## InGaZnO₄ in the amorphous phase, Zn atom (bonded to 4 O; 3.97 Å from the defect) at an O vacancy with one H 2.3 Å away (charge +1; as H on metal; the missing O was bonded to 1 In, 1 Ga and 2 Zn; the metals nearest to the vacant site are Ga at 2.0 Å, Zn at 2.2 Å, Zn at 2.4 Å, In at 3.0 Å and Ga at 3.1 Å)
HSE06 on r2SCAN geometries results
remark: such values missed their lab check; a learned potential made the glass; the sign means little, as η is near 1
zinc-67 quadrupolar coupling C_Q: 18.5 MHz

## amorphous InZnO_x (In/Zn = 1/3), Zn atom (bonded to 4 O at 1.94 to 2.02 Å), defect-free, quenched sample 6
r2SCAN with semicore states results
remark: such values missed their lab check; a learned potential made the glass
zinc-67 quadrupolar coupling C_Q: -14.1 MHz

## amorphous oxide with a metal composition of In:Ga:Zn = 1:3:6, Zn atom (bonded to 4 O; 3.09 Å from the defect) at an O vacancy (charge +2; the missing O was bonded to 2 Ga and 1 Zn; nearest metals Ga at 2.0 Å, Zn at 2.5 Å, Zn at 3.1 Å, Ga at 3.2 Å and Zn at 3.4 Å)
LAK on r2SCAN geometries results
remark: such values missed their lab check; a learned potential made the glass; includes a lasting rearrangement of the glass
zinc-67 quadrupolar coupling C_Q: -15.6 MHz

## amorphous oxide with a metal composition of In:Ga:Zn = 2:1:2, Zn atom (bonded to 4 O at 1.91 to 2.00 Å) (the lower in coupling of 2 such), defect-free, quenched sample 5
LAK on r2SCAN geometries results
remark: such values missed their lab check; a learned potential made the glass
zinc-67 quadrupolar coupling C_Q: -18.6 MHz

## amorphous GaZnO_x (Ga/Zn = 1/2), Zn atom (bonded to 4 O at 1.93 to 2.09 Å), defect-free, quenched sample 5
LAK on r2SCAN geometries results
remark: such values missed their lab check; a learned potential made the glass
zinc-67 quadrupolar coupling C_Q: -23.6 MHz

## amorphous In-Zn oxide (In:Zn = 2:1), Zn atom (bonded to 4 O at 1.92 to 1.98 Å), defect-free, quenched sample 6
LAK on r2SCAN geometries results
remark: such values missed their lab check; a learned potential made the glass
zinc-67 quadrupolar coupling C_Q: -13.1 MHz

## amorphous In-Ga-Zn oxide (In:Ga:Zn = 1:1:2), Zn atom (bonded to 4 O at 1.90 to 2.03 Å) (the higher in coupling of 2 such), defect-free, quenched sample 8
LAK on r2SCAN geometries results
remark: such values missed their lab check; a learned potential made the glass
zinc-67 quadrupolar coupling C_Q: -17.7 MHz

## amorphous oxide with a metal composition of In:Ga:Zn = 1:4:1, Zn atom (bonded to 5 O at 1.94 to 2.37 Å), defect-free, quenched sample 8
r2SCAN with semicore states results
remark: such values missed their lab check; a learned potential made the glass; the sign means little, as η is near 1
zinc-67 quadrupolar coupling C_Q: -20.9 MHz

## amorphous In-Ga-Zn oxide (In:Ga:Zn = 5:1:3), Zn atom (bonded to 4 O; 3.49 Å from the defect) at an O vacancy with one H 2.5 Å away (charge -1; as H on metal; the missing O was bonded to 2 In, 1 Ga and 1 Zn; the metals nearest to the vacant site are In at 1.8 Å, In at 1.9 Å, In at 2.7 Å, In at 3.3 Å and Ga at 3.6 Å)
LAK on r2SCAN geometries results
remark: such values missed their lab check; a learned potential made the glass; it may ionize in a larger cell; metals trap two of the electrons, and in HSE06 such forms are almost never as stable as charge +1
zinc-67 quadrupolar coupling C_Q: 16.4 MHz

## amorphous oxide with a metal composition of In:Ga:Zn = 5:1:6, Zn atom (bonded to 5 O; 3.95 Å from the defect) at an O vacancy holding one H (charge -1; as H on metal; the missing O was bonded to 1 In, 1 Ga and 2 Zn; nearest metals Ga at 1.5 Å, Zn at 1.9 Å, In at 2.0 Å, Zn at 2.7 Å and Zn at 2.8 Å)
HSE06 on r2SCAN geometries results
remark: such values missed their lab check; a learned potential made the glass; it may ionize in a larger cell; metals trap two of the electrons, and in HSE06 such forms are almost never as stable as charge +1
zinc-67 quadrupolar coupling C_Q: 18.5 MHz

## amorphous Ga-Zn oxide (Ga:Zn = 1:5), Zn atom (bonded to 4 O; 3.88 Å from the defect) at interstitial H (charge -1; as H on metal; nearest metals Zn at 1.6 Å, Ga at 2.6 Å, Zn at 2.7 Å, Zn at 3.0 Å and Ga at 3.0 Å)
r2SCAN results
remark: such values missed their lab check; a learned potential made the glass; usually not the lowest form at this charge; includes a lasting rearrangement of the glass
zinc-67 quadrupolar coupling C_Q: 27.7 MHz
electric-field-gradient (EFG) asymmetry η: 0.31

## amorphous Ga-Zn oxide (Ga:Zn = 1:1), Zn atom (bonded to 4 O at 1.93 to 2.05 Å), defect-free, quenched sample 6
r2SCAN with semicore states results
remark: such values missed their lab check; a learned potential made the glass
zinc-67 quadrupolar coupling C_Q: 19.6 MHz

## amorphous oxide with a metal composition of In:Ga:Zn = 2:1:3, Zn atom (bonded to 4 O; 3.23 Å from the defect) at interstitial H (charge -1; as a hydroxyl; nearest metals Ga at 2.3 Å, In at 2.7 Å, Zn at 2.7 Å, In at 2.9 Å and In at 3.0 Å)
r2SCAN results
remark: such values missed their lab check; a learned potential made the glass; the structure isn't a minimum in HSE06; it may ionize in a larger cell; metals trap two of the electrons, and in HSE06 such forms are almost never as stable as charge +1; the sign means little, as η is near 1
zinc-67 quadrupolar coupling C_Q: 12.3 MHz
electric-field-gradient (EFG) asymmetry η: 0.92

## amorphous InZnO_x (In/Zn = 1/2), Zn atom (bonded to 4 O; 2.28 Å from the defect) at interstitial H (charge -1; as H on metal; nearest metals Zn at 1.6 Å, In at 1.8 Å, Zn at 2.3 Å, Zn at 3.3 Å and In at 3.4 Å)
LAK on r2SCAN geometries results
remark: such values missed their lab check; a learned potential made the glass; usually not the lowest form at this charge
zinc-67 quadrupolar coupling C_Q: -17.2 MHz

## amorphous oxide with a metal composition of In:Ga:Zn = 2:1:1, Zn atom (bonded to 4 O; 3.31 Å from the defect) at an O vacancy (charge +2; the missing O was bonded to 1 In, 2 Ga and 1 Zn; nearest metals Ga at 2.1 Å, Ga at 2.3 Å, In at 2.7 Å, Ga at 3.0 Å and Zn at 3.0 Å)
r2SCAN results
remark: such values missed their lab check; a learned potential made the glass; includes a lasting rearrangement of the glass; the sign means little, as η is near 1
zinc-67 quadrupolar coupling C_Q: -15.8 MHz
electric-field-gradient (EFG) asymmetry η: 0.99

## amorphous oxide with a metal composition of In:Ga:Zn = 2:3:1, Zn atom (bonded to 5 O; 3.64 Å from the defect) at an O vacancy (charge 0; the missing O was bonded to 3 In; nearest metals In at 1.8 Å, In at 2.0 Å, In at 2.5 Å, Zn at 3.4 Å and Ga at 3.5 Å)
r2SCAN results
remark: such values missed their lab check; a learned potential made the glass
zinc-67 quadrupolar coupling C_Q: 9.0 MHz
electric-field-gradient (EFG) asymmetry η: 0.84

## amorphous oxide with a metal composition of In:Ga:Zn = 4:1:1, Zn atom (bonded to 4 O at 1.95 to 2.07 Å), defect-free, quenched sample 5
LAK on r2SCAN geometries results
remark: such values missed their lab check; a learned potential made the glass
zinc-67 quadrupolar coupling C_Q: 27.3 MHz

## amorphous oxide with a metal composition of In:Ga:Zn = 3:1:1, Zn atom (bonded to 4 O; 2.92 Å from the defect) at an O vacancy holding two H (charge 0; as two H on metals; the missing O was bonded to 3 In and 1 Zn; nearest metals In at 2.1 Å, In at 2.1 Å, Zn at 2.3 Å, In at 2.5 Å and Zn at 2.9 Å)
r2SCAN results
remark: such values missed their lab check; a learned potential made the glass; the sign means little, as η is near 1
zinc-67 quadrupolar coupling C_Q: -19.7 MHz
electric-field-gradient (EFG) asymmetry η: 0.99

## amorphous InZnO_x (In/Zn = 1/5), Zn atom (bonded to 3 O and 1 H; to 4 O without the defect; 1.89 Å from the defect) at an O vacancy holding two H (charge +2; as one H on metal and a hydroxyl; the missing O was bonded to 4 Zn; nearest metals Zn at 1.7 Å, Zn at 2.0 Å, Zn at 2.2 Å, Zn at 2.6 Å and In at 3.1 Å)
r2SCAN results
remark: such values missed their lab check; a learned potential made the glass; includes a lasting rearrangement of the glass
zinc-67 quadrupolar coupling C_Q: 27.2 MHz
electric-field-gradient (EFG) asymmetry η: 0.54

## amorphous oxide with a metal composition of In:Ga:Zn = 1:3:2, Zn atom (bonded to 5 O; to 4 O without the defect; 2.52 Å from the defect) at interstitial H (charge -1; as a hydroxyl; nearest metals Ga at 2.3 Å, Zn at 2.5 Å, Zn at 3.0 Å, In at 3.2 Å and Zn at 3.4 Å)
LAK on r2SCAN geometries results
remark: such values missed their lab check; a learned potential made the glass; metals trap two of the electrons, and in HSE06 such forms are almost never as stable as charge +1
zinc-67 quadrupolar coupling C_Q: 30.8 MHz

## amorphous oxide with a metal composition of In:Ga:Zn = 1:2:1, Zn atom (bonded to 4 O and 1 H; to 4 O without the defect; 1.90 Å from the defect) at an O vacancy holding two H (charge +2; as one H on metal and a hydroxyl; the missing O was bonded to 2 Ga and 1 Zn; nearest metals Ga at 1.7 Å, Zn at 2.1 Å, Ga at 2.9 Å, Ga at 3.1 Å and Zn at 3.3 Å)
r2SCAN results
remark: such values missed their lab check; a learned potential made the glass; includes a lasting rearrangement of the glass
zinc-67 quadrupolar coupling C_Q: -23.0 MHz
electric-field-gradient (EFG) asymmetry η: 0.70

## amorphous In-Ga-Zn oxide (In:Ga:Zn = 3:1:2), Zn atom (bonded to 4 O; 3.64 Å from the defect) at an O vacancy (charge +2; the missing O was bonded to 2 In, 1 Ga and 1 Zn; nearest metals In at 2.0 Å, Ga at 2.1 Å, In at 2.6 Å, Zn at 2.8 Å and Zn at 3.2 Å)
HSE06 on r2SCAN geometries results
remark: such values missed their lab check; a learned potential made the glass; includes a lasting rearrangement of the glass; the sign means little, as η is near 1
zinc-67 quadrupolar coupling C_Q: -28.0 MHz

## amorphous InZnO_x (In/Zn = 1/1), Zn atom (bonded to 5 O; to 4 O without the defect; 2.51 Å from the defect) at interstitial H (charge -1; as a hydroxyl; nearest metals Zn at 2.5 Å, Zn at 2.7 Å, In at 2.8 Å, In at 2.8 Å and In at 3.0 Å)
LAK on r2SCAN geometries results
remark: such values missed their lab check; a learned potential made the glass; it may ionize in a larger cell; metals trap two of the electrons, and in HSE06 such forms are almost never as stable as charge +1
zinc-67 quadrupolar coupling C_Q: 16.7 MHz

## amorphous GaZnO_x (Ga/Zn = 2/1), Zn atom (bonded to 4 O; 3.30 Å from the defect) at an O vacancy holding two H (charge 0; as two H on metals; the missing O was bonded to 2 Ga and 1 Zn; nearest metals Ga at 2.0 Å, Zn at 2.0 Å, Ga at 2.3 Å, Ga at 3.2 Å and Ga at 3.2 Å)
r2SCAN results
remark: such values missed their lab check; a learned potential made the glass
zinc-67 quadrupolar coupling C_Q: -21.0 MHz
electric-field-gradient (EFG) asymmetry η: 0.66

## amorphous oxide with a metal composition of In:Ga:Zn = 1:1:4, Zn atom (bonded to 4 O at 1.92 to 1.99 Å), defect-free, quenched sample 6
r2SCAN with semicore states results
remark: such values missed their lab check; a learned potential made the glass
zinc-67 quadrupolar coupling C_Q: 14.7 MHz